1. manganese tetrathiomolybdate in Cmm2, #35: r2SCAN+rVV10 shifted to the HSE06 gap refractive index at 589 nm (along a) 4.63, refractive index at 589 nm (along b) 3.32, refractive index at 589 nm (along c) 4.28
2. Rb2ZnSnF6 in Fm-3m: r²SCAN energy above hull 76 meV/atom, cohesive energy 3.83 eV/atom, density 4.62 g/cm³, formation energy with spin-orbit coupling -2.680 eV/atom
3. TlCu2(SeO3)2 in P-1: r²SCAN formation energy -0.7 eV per atom
4. (C8H14N2)Cl2 in P-1: HSE computed band gap 5.0 eV
5. ordered Hf0.5Ti0.5NiCuGa in P-4m2, #115: r²SCAN unscreened plasma energy of free electrons 3.38 eV, least unscreened plasma energy over polarisations 3.24 eV, lowest plasmon 15.71 eV, sunlight absorbed by an opaque piece 49 %, daylight through a 10 nm film 31 %, width of hyperbolic range 0.00 eV
6. sodium thallium mercury fluoride Na2TlHgF8 in P-1, #2: r2SCAN shifted to the HSE06 gap refractive index at 589 nm (at 47° from b) 1.57, refractive index at 589 nm (at 37° from c) 1.94, refractive index at 589 nm (at 44° from b) 2.05
7. radium copper vanadium fluoride Ra2Cu2VF12 in P-1, #2: r2SCAN+U energy above hull 2 meV/atom, density 5.95 g/cm³, formation energy with spin-orbit coupling -3.058 eV/atom
8. C6H14CuN2O6 in P2_1, #4: r2SCAN+rVV10 nearest neighbours (H–O) 0.98 Å, nearest neighbours (N–H) 1.02 Å, nearest neighbours (H–C) 1.09 Å, nearest neighbours (C–O) 1.26 Å, nearest neighbours (N–C) 1.31 Å, nearest neighbours (N–Cu) 1.89 Å
9. YAgTeSe in Cmm2, #35: r2SCAN+rVV10 elastic constant (C44) 29.1 GPa, elastic constant (C55) 23.8 GPa, elastic constant (C66) 20.1 GPa
10. Mg-Rh-Ag compound Mg6Rh5Ag in Cmmm, #65: r²SCAN (remark: metallic, and in good metals electrons carry most of the heat) bulk over shear modulus 1.97, longitudinal sound speed 5.29 km/s, transverse sound speed 2.91 km/s, mean sound speed 3.25 km/s, Debye temperature 391 K, minimum lattice thermal conductivity 1.0 W/(m K)
11. cesium bismuth manganese chloride CsBiMnCl6 in P312, #149: HSE computed least direct gap 4.83 eV, computed band gap with spin-orbit coupling 3.69 eV
12. Ta-W-Mo compound Ta3W2Mo4 in P-3m1, #164: r²SCAN elastic constant (C11) 404 GPa, elastic constant (C12) 184 GPa, elastic constant (C13) 200 GPa, elastic constant (C33) 386 GPa, elastic constant (C44) 131 GPa, elastic constant (C14) 25.3 GPa